Measurements on LaIrSi2 (Cmcm) find a band gap of 0 eV (oC16 (CeNiSi2 type), a metal, no gap). According to DFT (PBEsol), orthorhombic LaIrSi2 in Cmcm has a computed band gap of 0.00 eV.